Computed values

With PBEsol + SOC, we obtain for cobalt tin germanide (Co3SnGe2) [P6/mmm, hexagonal] a dimensionless electron–phonon coupling (EPC) strength λ of 0.25, a partial λ of the lowest three phonon branches relative to λ_tot of 29 %, a superconducting critical temperature Tc of 0.00 K, a superconducting Tc from anisotropic theory of 0.00 K, a renormalized Sommerfeld coefficient γ0(1 + λep) of 6.2 mJ/(K² mol of formula units) and a density of states at the Fermi level for both spins of 0.35 per eV per atom.